crystal & symmetry & method & result \\
\hline
AcGaNpO₆ & P312 & DFT-r2SCAN & nearest neighbours (Ga–O) 2.00 Å; nearest neighbours (Np–O) 2.07 Å; nearest neighbours (Ac–O) 2.53 Å \\
BiCu2O4 & Fddd & r2SCAN+U & nearest neighbours (Cu–O) 1.94 Å; nearest neighbours (Bi–O) 2.23 Å \\
CaGe₂O₇U & C2 & r2SCAN+U & nearest neighbours (Ge–O) 1.75 Å; nearest neighbours (U–O) 2.24 Å; nearest neighbours (Ca–O) 2.32 Å \\
ErLi₄S₈Tb₃ & R-3m & DFT-r2SCAN & nearest neighbours (Er–S) 2.71 Å; nearest neighbours (Li–S) 2.73 Å; nearest neighbours (Tb–S) 2.74 Å \\